RPA@r²SCAN gives MoWAl (I4mm) an enthalpy of formation of -0.05 eV atom⁻¹.

RPA@r²SCAN gives LiZrIrSn (F-43m) an enthalpy of formation of -0.84 eV atom⁻¹.

PET-OMat-S (machine-learned potential) predicts that AgInSeS (I2_12_12_1) has an enthalpy of formation of -0.44 eV atom⁻¹.

DFT-r2SCAN gives Cs2KAt3 (P-3m1) an enthalpy of formation of -1.78 eV atom⁻¹.